DFT results

We ran r2SCAN on Zr substituting for La in LaB6 [Pm-3m] (1 in 4) (remark: doubtful: the result may have an error that comes from the set-up or the analysis) and found that its avg. dopant–NN distance (24 neighbors) is 3.092 angstrom.
We ran r2SCAN on Sn2GeSiO8 [Cmmm] and found that its cell parameter a is 6.347 angstrom, its cell length b is 6.481 angstrom and its unit cell dimension c is 6.004 angstrom.
We ran r2SCAN on neutral Nb on the Ti site (NbTi) in TiNbAl6 [Cmmm] (supercell of 48 atoms) and found that its D(E) averaged from about 0.4 eV below to about 0.4 eV above E_F is 0.286 states/eV per atom.
We ran PET-OMAD-S (machine-learned potential) on a neutral Se vacancy defect (VSe) (site 2 of 4) in NbW3Se8 [Pmm2] (pure-element reservoirs, 24-atom supercell) (remark: doubtful: it includes the strain energy of another functional's geometry) and found that its ΔE_f is 3.44 eV.